[r2SCAN+rVV10] single W atom adsorbed on a two-monolayer pseudomorphic W film on Mo(110) (remark: not checked against measurements; the added element's arrangement is assumed): hopping diffusion barrier in the easiest direction = 0.947 eV
[RPBE] a single W adatom on two layers of pseudomorphic Nb on W(110) (remark: not checked against measurements; the added element's arrangement is assumed): hopping diffusion barrier in the easiest direction = 0.360 eV
[RPBE] a single Au adatom on Pt(111) (remark: the same calculation in r2SCAN+rVV10 missed its lab check on barriers): hopping diffusion barrier in the easiest direction = 0.171 eV
[r2SCAN+rVV10] lone Cu ad-atom on Ta(110) (remark: this method missed its lab check on barriers): hopping diffusion barrier in the easiest direction = 0.317 eV
[RPBE] single Mo adatom on Cu(100) with 0.25 ML Zr substituted into the top layer (remark: not checked against measurements; the adatom is metastable, as it's lower once it enters or rearranges the surface; functionals disagree on its spin; the added element's arrangement is assumed): hopping diffusion barrier in the easiest direction = 0.225 eV, barrier for exchange with a surface atom = 0.007 eV
[rev-vdW-DF2] individual Cu atom on an uncovered RuAl(110) substrate (remark: the same calculation in r2SCAN+rVV10 missed its lab check on barriers): hopping diffusion barrier in the easiest direction = 0.353 eV
[PBEsol] a single Cu adatom on Ir(110) (remark: the same calculation in r2SCAN+rVV10 missed its lab check on barriers): hopping diffusion barrier in the easiest direction = 0.666 eV, hopping diffusion barrier in the second easiest direction = 1.268 eV, barrier for exchange with a surface atom = 1.425 eV
[rev-vdW-DF2] lone germanium adatom on the graphene surface (remark: the same calculation in r2SCAN+rVV10 missed its lab check on barriers): hopping diffusion barrier in the easiest direction = 0.008 eV
[r2SCAN+rVV10] single Mo adatom on one layer of pseudomorphic Ag on Ru(0001) (remark: not checked against measurements; the added element's arrangement is assumed): hopping diffusion barrier in the easiest direction = 0.020 eV
[r2SCAN+rVV10] single Ru adatom on Co(0001) with 0.25 ML Cu substituted into the top layer (remark: not checked against measurements; the added element's arrangement is assumed): hopping diffusion barrier in the easiest direction = 0.626 eV
[r2SCAN+rVV10] isolated Ag adatom on TiN(111) with O adsorbed at full coverage on the would-be N sites of the next layer (remark: this method missed its lab check on barriers; an idealized termination): hopping diffusion barrier in the easiest direction = 0.079 eV
[RPBE] a single Cr adatom on bare θ-TaN(0001), ending in Ta (remark: the same calculation in r2SCAN+rVV10 missed its lab check on barriers): hopping diffusion barrier in the easiest direction = 0.102 eV
[RPBE] single Al adatom on Al(111) under 1.5% biaxial tensile strain (remark: not checked against measurements): hopping diffusion barrier in the easiest direction = 0.041 eV
[r2SCAN+rVV10] Rh self-adatom on Rh(111) with 25 at.% Sb in the outermost layer (remark: not checked against measurements; the slab's magnetism may be an artefact; the added element's arrangement is assumed): hopping diffusion barrier in the easiest direction = 0.149 eV
[rev-vdW-DF2] isolated tungsten adatom on the clean (0001) face of alpha-phase Al₂O₃ (remark: the same calculation in r2SCAN+rVV10 missed its lab check on barriers; assumes that the spin changes freely along the path): hopping diffusion barrier in the easiest direction = 0.909 eV
[rev-vdW-DF2] Ni monomer on monolayer MoS₂ (remark: the same calculation in r2SCAN+rVV10 missed its lab check on barriers): hopping diffusion barrier in the easiest direction = 0.829 eV
[rev-vdW-DF2] individual Ir atom on an uncovered GaN(101̄0) substrate (remark: the same calculation in r2SCAN+rVV10 missed its lab check on barriers; assumes that the spin changes freely along the path): hopping diffusion barrier in the easiest direction = 0.842 eV, hopping diffusion barrier in the second easiest direction = 1.726 eV
[PBEsol] lone Cu ad-atom on Pd(110) (remark: the same calculation in r2SCAN+rVV10 missed its lab check on barriers): hopping diffusion barrier in the easiest direction = 0.419 eV, hopping diffusion barrier in the second easiest direction = 1.384 eV, barrier for exchange with a surface atom = 0.591 eV
[rev-vdW-DF2] individual Ru atom on an uncovered InP(110) substrate (remark: the same calculation in r2SCAN+rVV10 missed its lab check on barriers; the adatom is metastable, as it's lower once it enters or rearranges the surface; it may sink or react before it hops; it lies within the top layers, so is no ordinary adatom): hopping diffusion barrier in the easiest direction = 0.627 eV, hopping diffusion barrier in the second easiest direction = 1.732 eV
[HSE06//r2SCAN+rVV10] single Co atom adsorbed on monolayer 1T-HfS₂ (remark: the same calculation in r2SCAN+rVV10 missed its lab check on barriers; the program warned about an electronic state; may depend on the cell and k-mesh; assumes that the spin changes freely along the path): hopping diffusion barrier in the easiest direction = 0.452 eV
[RPBE] isolated N adatom on the clean (001) surface of tetragonal β-Mo₂N-type W₂N (remark: the same calculation in r2SCAN+rVV10 missed its lab check on barriers; the adatom is metastable, as it's lower once it enters or rearranges the surface; the surface is metastable, as it has a lower form): hopping diffusion barrier in the easiest direction = 0.551 eV, hopping diffusion barrier in the second easiest direction = 0.876 eV